W-for-Rh substitution at the Σ5 (310)[001] symmetric tilt grain boundary in RhAl of CsCl type, substituting on the most compressed Rh site, one solute atom per 0.84 nm²; DFT (r2SCAN) (remark: not checked against measurements); solute binding energy relative to a substitutional site in bulk RhAl, negative if bound: 0.31 eV